DFT results

HSE gives the neutral scandium self-interstitial (Sc(i)) in MgY3Sc3Se8 [#166] (30-site supercell) a DOS within ~0.4 eV of EF of 0.369 states/eV per atom.
DFT-LDA gives the neutral hafnium self-interstitial (Hf(i)) in Hf3Fe2In [#123] (24-site supercell) a DOS within ~0.4 eV of EF of 0.751 states/eV per atom.
BLYP gives CoCuAl [#156] a DOS within ~0.4 eV of EF of 0.812 states/eV per atom, a DOS spin polarization near EF of -41.04 % and a largest single-site spin moment (m_max) of 1.029 μ_B.
r2SCAN+D3(BJ) predicts that a neutral vacant ruthenium site (VRu) in Ti3RuCu2 [#123] (24-site supercell) has a DOS within ~0.4 eV of EF of 0.856 states/eV per atom, a DOS spin polarization near EF of 1.01 % and a largest single-site spin moment (m_max) of 0.852 μ_B.
DFT-LDA predicts that β-MgAgSb [P4/nmm] has a DOS within ~0.4 eV of EF of 0.192 states/eV per atom.
HSEsol gives HfNb11Mn8Ru4 [#139] a DOS within ~0.4 eV of EF of 0.342 states/eV per atom.
HISS predicts that a neutral vacant phosphorus site (VP) (3-fold site) in MnPdP [#157] (27-site supercell) has a DOS within ~0.4 eV of EF of 0.225 states/eV per atom, a DOS spin polarization near EF of 30.66 %, a M_tot per cell of 36.8 μ_B and a largest single-site spin moment (m_max) of 4.236 μ_B.
r²SCAN gives a silicon dopant on a platinum site (SiPt) in Pt2Al3 [#164] (1 in every 18 substituted) a DOS within ~0.4 eV of EF of 0.161 states/eV per atom.
GGA-PBEsol gives a neutral vacant oxygen site (VO) (next to 1 Fe) in LiSr4Fe3O12 [#229] (40-site supercell) a DOS within ~0.4 eV of EF of 0.183 states/eV per atom, a DOS spin polarization near EF of -0.65 % and a largest single-site spin moment (m_max) of 2.476 μ_B.
GGA-PBEsol gives a neutral silicon-on-carbon antisite (SiC) in SnSi4CGe4 [#119] (50-site supercell) a DOS within ~0.4 eV of EF of 0.181 states/eV per atom.
GGA-PBEsol predicts that InSn3Te4 [#123] has a DOS within ~0.4 eV of EF of 0.273 states/eV per atom.
SOGGA gives Na substituting for Zr in AlB2-type ZrB2 [P6/mmm] (5.56% Na) a DOS within ~0.4 eV of EF of 0.113 states/eV per atom.
r2SCAN+SOC predicts that a neutral vacant nitrogen site (VN) (site 3 of 5) in Hf5TiCN5 [#6] (24-site supercell) has a DOS within ~0.4 eV of EF of 0.297 states/eV per atom.
BEEF-vdW gives a neutral platinum-on-copper antisite (PtCu) (site 1 of 3) in Pt6Cu5As [#71] (36-site supercell) a DOS within ~0.4 eV of EF of 0.484 states/eV per atom.
DFT-LDA predicts that a neutral platinum-on-magnesium antisite (PtMg) in MgHfPtPd [#216] (32-site supercell) has a DOS within ~0.4 eV of EF of 0.552 states/eV per atom.
MS-PBEl predicts that P substituting for N (next to 6 Hf) in Hf3ZrCN2 [R3m] (1 in 8) has a DOS within ~0.4 eV of EF of 0.457 states/eV per atom.
SG4 gives IrCuAl2 [Fm-3m] a DOS within ~0.4 eV of EF of 0.376 states/eV per atom.
DFT-LDA gives Ti5In3 [#193] a DOS within ~0.4 eV of EF of 1.218 states/eV per atom.
MS-B86bl predicts that Mg4Rh2AuCu [#166] has a DOS within ~0.4 eV of EF of 0.367 states/eV per atom.
GGA-PBEsol gives PdPt3Ni4Ge2Ti2 [I4mm] (remark: doubtful: the average over energy may be far from the value at the Fermi level itself, and can even change the other way) a DOS within ~0.4 eV of EF of 0.465 states/eV per atom.
r2SCAN+rVV10+SOC gives Mo3Pt5 [Cmmm] a DOS within ~0.4 eV of EF of 0.989 states/eV per atom.
r2SCAN+SOC predicts that a neutral vacant platinum site (VPt) in SrMgPt2Sn [#119] (25-site supercell) has a DOS within ~0.4 eV of EF of 0.470 states/eV per atom.
GGA-PBEsol predicts that a nickel dopant on a tin site (NiSn) in CoSn2 [#140] (6.25% Ni-doped) has a DOS within ~0.4 eV of EF of 0.712 states/eV per atom.
HSE gives Heusler TiPd2Sn a DOS within ~0.4 eV of EF of 0.428 states/eV per atom.
vdW-DF-C09 gives the neutral oxygen interstitial (O(i)) in Ru5CuAl6 [#71] (24-site supercell) a DOS within ~0.4 eV of EF of 0.458 states/eV per atom.
optB88-vdW predicts that a cadmium dopant on a calcium site (CdCa) in Ca2MgPd4Sb3 [#115] (1 in every 8 substituted) has a DOS within ~0.4 eV of EF of 0.496 states/eV per atom.
HSE predicts that TiSn3S4Te4 [C2/m] has a DOS within ~0.4 eV of EF of 0.242 states/eV per atom.
r²SCAN gives ScAg2Sb [#123] a DOS within ~0.4 eV of EF of 0.279 states/eV per atom.
rev-vdW-DF2 gives Y2OI2 [#12] a DOS within ~0.4 eV of EF of 0.527 states/eV per atom.
GGA-PBEsol gives a neutral copper-on-titanium antisite (CuTi) in Ti2CoCuAl4 [#166] (32-site supercell) a DOS within ~0.4 eV of EF of 0.713 states/eV per atom.
r²SCAN predicts that a nickel dopant on a palladium site (NiPd) (4-fold site) in BaPd2P2 [#67] (1 in every 12 substituted) has a DOS within ~0.4 eV of EF of 0.516 states/eV per atom.
AM05 predicts that a neutral palladium-on-silver antisite (PdAg) in PdAg3 [#194] (24-site supercell) (remark: doubtful) has a DOS within ~0.4 eV of EF of 0.339 states/eV per atom.